DFT results

PBEsol run on Au6InSn3 (Cmc21, no. 36), neutral missing Sn atom (5-fold site), 40-atom cell finished: N(E) within ~0.4 eV of EF = 0.367 states/eV per atom
MS1 run on Al4Mn2Sc (I4/mmm, no. 139) finished: N(E) within ~0.4 eV of EF = 0.497 states/eV per atom, electron spin polarization in an energy window around EF = -22.58 %, highest spin magnetic moment among all atomic sites = 2.538 μB